DFT results

Formula	Space group	System	Method	Remark	Surface energy [J/m²]
(11-20) θ-tantalum(III) nitride surface	-	t_film = 5.9 Å	PET-MAD-S 1.6 (machine-learned potential)	-	3.29
(11-20) titanium monosulphide surface	P-6m2	t_film = 8.2 Å	PET-OMat-S (machine-learned potential)	-	1.42
ZrNbCN	P4/mmm	(110) surface, 6.9 Å film	DFT (PBE)	-	1.30
(100) monoclinic aluminum orthoniobate surface	C2/m	t_film = 5.8 Å	DFT (PBE)	doubtful: it includes the strain energy of another functional's geometry	0.59